Calculated properties

- orthorhombic lanthanum tantalum oxynitride (LaTaON2) (space group Pna21): HSE06 with spin-orbit coupling overall share of the conduction edge's spins on one axis in HSE06 86 %, valley splitting of the valence edge in HSE06 0.000 meV, excess of the least direct gap over the band gap with spin-orbit coupling in HSE06 0.02 eV
- BiScO3 (space group R3c): HSE06 with spin-orbit coupling overall share of the conduction edge's spins on one axis in HSE06 90 %, valley splitting of the valence edge in HSE06 13 meV, excess of the least direct gap over the band gap with spin-orbit coupling in HSE06 0.06 eV